When a surface Hf atom (bonded to 6 O, and to F of the adsorbate; 3.1 Å below the adsorbate-free surface's top heavy atom) beside intact adsorbed SiF4 on amorphous HfO2 with 6.7 OH per nm² (coverage 0.84 per nm²) is calculated with r2SCAN ΔSCF on r2SCAN+rVV10 geometries (remark: its lab check passed, but had no case like this; one small patch, and a learned potential made the glass; its calibration, in a metal, may not carry over; less sure for a transition metal in a compound), the Hf 4f7/2 core ionization energy (relative to the vacuum level of the surface with no adsorbate, calibrated using one experimental peak) is 21.25 eV.
We ran HSE06 ΔSCF on r2SCAN+rVV10 geometries on a Hf atom (in Cl3Hf; bonded to 3 Cl, and to O of the surface) of the adsorbed product of the step O-H* + HfCl4 → O-HfCl3* + HCl on low-cristobalite SiO2 (101) facet carrying trimethylsilyloxy groups at 2.4/nm² and OH at 2.4/nm² (coverage 0.61 × 10¹⁴ cm⁻²) (remark: its lab check passed, but had no case like this; one of several forms of this termination; its calibration, in a metal, may not carry over; the product may have lower forms; less sure for a transition metal in a compound) and found that its Hf 4f7/2 core ionization energy (relative to the vacuum level of the surface with no adsorbate, calibrated using one experimental peak) is 22.77 eV.